DFT results

We ran r2SCAN meta-GGA on ZnGa2Te3S (P1, no. 1) and found that its refractive indices for light polarised (at θ = 54° from z and φ = −52° from x) is 2.803, its refractive indices for light polarised (at θ = 80° from z and φ = 46° from x) is 2.897 and its refractive indices for light polarised (at θ = 38° from z and φ = 149° from x) is 2.947.